First-principles data

| Compound | Case | Functional | Remark | Result |
|---|---|---|---|---|
| InGaZnO4 (R3m) with W on 11.1% of the Zn sites (1.4×10²¹ cm⁻³) | crystal with Ga and Zn in separate layers, periodic array of neutral dopants, at the undoped r2SCAN lattice, site symmetry m, no spin-orbit coupling | LAK on r²SCAN geometries | not checked against measurements | electron–dopant scattering potential (rms matrix element × cell volume) for states 0.73 Å⁻¹ apart and 1.51 eV from the band edge 11 eV Å³ |
| Al-doped InGaZnO4 (R3m, 25% of Zn sites substituted, 3.1×10²¹ cm⁻³) | crystal with Ga and Zn in separate layers, periodic array of neutral dopants, at the undoped r2SCAN lattice, no spin-orbit coupling | HSE06 on r²SCAN geometries | not checked against measurements | electron–dopant scattering potential (rms matrix element × cell volume) for states 1.12 Å⁻¹ apart and 2.69 eV from the band edge 3 eV Å³ |
| InAs (F-43m) with Sn replacing 3.12% of the In atoms (5.6×10²⁰ cm⁻³) | periodic array of neutral dopants, at the undoped r2SCAN+rVV10 lattice, no spin-orbit coupling | HSE06 on r²SCAN geometries | not checked against measurements | electron–dopant scattering potential (rms matrix element × cell volume) for states 0.90 Å⁻¹ apart and 1.27 eV from the band edge 160 eV Å³ |
| zinc-blende SiC (3C, F-43m) containing 4.5×10²⁰ N atoms/cm³ in place of 0.926% of the Si atoms | periodic array of neutral dopants, at the undoped r2SCAN lattice, site symmetry 3m, no spin-orbit coupling | LAK on r²SCAN geometries | not checked against measurements | electron–dopant scattering potential (rms matrix element × cell volume) for states 1.44 Å⁻¹ apart and 0.00 eV from the band edge 37 eV Å³ |